Calculated properties

With hybrid DFT (HSE06), we obtain for ordered ZrSiTe0.5Se0.5 (P4mm, tetragonal) a bulk modulus of 60 GPa.
With DFT (r2SCAN), we obtain for a Pd7In(100) slab (I4/mmm, tetragonal) (3.9 Å thick layer) a mean distance to the nearest neighbour of 2.737 Å, a distance between the film's outermost nuclei of 2.000 Å and a shortest distance between two atoms of 2.710 Å.
With mBEEF, we obtain for a sheet of LiSO3F (C2/m) (1 layer) an ionization potential of 8.7 eV.
Calculations on ordered Ta0.25Nb0.75Pd2 (Immm, orthorhombic) with DFT (LDA) (remark: doubtful: it includes the strain energy of another functional's geometry) yield a formation energy of -0.4 eV/atom.